Calculated properties

Within r2SCAN, hexagonal intermetallic Y3Ir2PtSn3 (P-62m, No. 189) is found to have a shear modulus of elasticity of 38.8 GPa, a Young's modulus of 106 GPa, a Poisson ratio of 0.36, a ρ_calc of 10.4 g/cm3, an incompressibility K of 123 GPa and a universal anisotropy index A^U of 5.7. orthorhombic lanthanum silver indium telluride (La2AgInTe5) (Cmc2_1, No. 36) was studied in r2SCAN+rVV10 shifted to the HSE06 gap, where its calculated absorption onset energy minus bandgap equals 0.31 eV, its photon energy at which the direct absorption coefficient reaches 10 μm⁻¹ equals 1.79 eV, its absorption coefficient at 589 nm from direct transitions equals 18 per μm and its ideal solar cell efficiency η (thickness L = 0.5 μm, direct absorption) equals 24.2 %. rhombohedral intermetallic SrCa2Zn2In2 (R-3m, No. 166) was studied in r2SCAN, where its intensity reflection coefficient at 450 nm equals 48 %, its intensity reflection coefficient at 550 nm equals 60 %, its intensity reflection coefficient at 633 nm equals 62 % and its intensity reflection coefficient at 650 nm equals 61 %. Within r2SCAN+U shifted to the HSE06 gap, orthorhombic sodium lithium manganese chloride (NaLiMnCl4) (Imma, No. 74) is found to have a photon energy at which the direct absorption coefficient reaches 1 μm⁻¹ of 5.98 eV, a calculated absorption onset energy minus bandgap of 0.75 eV, a photon energy at which the direct absorption coefficient reaches 10 μm⁻¹ of 6.73 eV, an absorption coefficient at 589 nm from direct transitions of 0.00 per μm and an ideal solar cell efficiency η (thickness L = 0.5 μm, direct absorption) of 0.0 %. Within r2SCAN, Mg2Au2Ga3 (C2/m) is found to have a density of states at the Fermi level with spin-orbit coupling of 0.27 per eV per atom. Within r2SCAN+rVV10, rhombohedral thallium cerium titanium sulfide (Tl3Ce3TiS8) (R-3m, No. 166) is found to have a saturation magnetization of 0.030 T and a spin polarization at E_F of 38 %. Within r2SCAN, orthorhombic sodium iridium hydride (Na2IrH5) (Pnma, No. 62) is found to have a density of states effective mass for electrons of 4.4 m₀, an effective conduction band density of states (300 K) of 2.3e+20 cm^-3, a CB1–CB2 separation of 0.00 eV, a hole effective mass m_h* of 15 m₀, an effective hole mass for density of states calculations of 17 m₀ and an effective density of states at the valence band edge at room temperature of 1.7e+21 cm^-3. monoclinic cesium copper silver arsenide (Cs4CuAgAs2) (C2/m, No. 12) was studied in r2SCAN+rVV10, where its energy separation ΔE to the next valence band equals 0.45 eV. Within r2SCAN, rhombohedral molybdenum nitride (Mo3N2) (R-3m, No. 166) (remark: metallic, and in good metals electrons carry most of the heat) is found to have a B/G of 2.19, a longitudinal elastic wave velocity (v_l) of 7.64 km s⁻¹, a shear-wave speed c_s of 4.07 km s⁻¹, a mean sound speed of 4.55 km s⁻¹, a Debye characteristic temperature of 605 K and a κ_ph,min of 1.8 W/m-K. orthorhombic O4Rb2Se (Pnma, No. 62) was studied in r2SCAN shifted to the HSE06 gap, where its photon energy at which the direct absorption coefficient reaches 1 μm⁻¹ equals 6.89 eV, its calculated absorption onset energy minus bandgap equals 0.92 eV, its photon energy at which the direct absorption coefficient reaches 10 μm⁻¹ equals 7.22 eV, its absorption coefficient at 589 nm from direct transitions equals 0.00 per μm and its ideal solar cell efficiency η (thickness L = 0.5 μm, direct absorption) equals 0.0 %. orthorhombic CoCu2O7Ra2Y (Pmmm, No. 47) was studied in r2SCAN+U, where its ΔH_f equals -2.1 eV/atom. Within HSE06, tetragonal Ba2F2Mn2OSe2 (I4/mmm, No. 139) is found to have a calculated electronic band gap of 2.7 eV. Mg3HfZn4 (I4/mmm) was studied in r2SCAN, where its wavelength of the reflectance dip equals 480 nm and its reflectance at the dip equals 56 %. BaSrIrGe (R3m) was studied in r2SCAN+rVV10, where its average partial charge on barium by Bader partitioning equals 0.96 e, its average partial charge on strontium by Bader partitioning equals 0.85 e, its average partial charge on iridium by Bader partitioning equals -1.51 e and its average partial charge on germanium by Bader partitioning equals -0.31 e. YAuIn (P63/mmc) was studied in r2SCAN, where its imaginary part of the interband dielectric function at 0.5 eV equals 39, its imaginary part of the interband dielectric function at 0.75 eV equals 18, its imaginary part of the interband dielectric function at 1 eV equals 18, its imaginary part of the interband dielectric function at 1.25 eV equals 24, its imaginary part of the interband dielectric function at 1.5 eV equals 22 and its imaginary part of the interband dielectric function at 2 eV equals 20. Within r2SCAN, Ni3CuAl2 (Cmmm) is found to have an imaginary part of the interband dielectric function at 0.5 eV of 63, an imaginary part of the interband dielectric function at 0.75 eV of 43, an imaginary part of the interband dielectric function at 1 eV of 33, an imaginary part of the interband dielectric function at 1.25 eV of 34, an imaginary part of the interband dielectric function at 1.5 eV of 28 and an imaginary part of the interband dielectric function at 2 eV of 16.